Computed values

| formula | symmetry | case | functional | remark | result |
|---|---|---|---|---|---|
| rhombohedral LaYGa2O6 | R32 | - | HSE | doubtful: the cell and its end members may not have kept one structure | enthalpy of mixing ΔH_mix from the R-3c end members LaGaO3 and YGaO3 11.65 meV/atom |
| Ga8NAs7 | R3 | neutral N-on-As antisite (site 2 of 3), 32-atom cell | r²SCAN | - | mean radial displacement of the defect's first coordination shell (positive outward) -0.370 Å; greatest distance moved by any host atom 0.428 Å |
| α-CaB2H8 | Fddd | neutral Ca_{i}, 44-atom cell | DD-RSH-CAM | - | calculated largest gap near EF 6.369 eV; calculated E_LUMO − E_HOMO 0.000 eV; total spin moment per cell 0.000 μ_B; largest on-site spin moment 0.000 μ_B |
| triclinic MgC5P2H16O9Cl2 | P-1 | - | DSH | - | calculated largest gap near EF 8.946 eV; calculated E_LUMO − E_HOMO 8.946 eV |